| Compound | System | Theory | Remark | Transition-state Bader charge summed over all atoms of the incoming gas [e] |
|---|---|---|---|---|
| α-cristobalite SiO2(101) with 4.9 Si-CH3 per nm² | etch step (*O)3Si(CH3) + HF(g) → (*O)2SiF(CH3) + *OH (HF breaking the Si-O back bond), 1.63 nm² cell | r2SCAN+rVV10 | the saddle covers only a later part of the step; charges from the smooth valence density | -0.17 |